Calculated properties

monoclinic CrMgRaF<sub>7</sub>(12-1) slab in P2<sub>1</sub>/c, nonmagnetic calculation / r2SCAN+U / surface energy σ: 0.60 J/m^2
tetragonal Zr<sub>3</sub>Te(121) slab in I-4 / r²SCAN / surface energy σ: 1.36 J/m^2
orthorhombic SnO<sub>2</sub> (tin(IV) oxide) in Fdd2, (120) facet / r²SCAN / surface energy σ: 0.68 J/m^2
spinel MgLu<sub>2</sub>Se<sub>4</sub>(100) slab / r2SCAN+rVV10 / surface energy σ: 0.70 J/m^2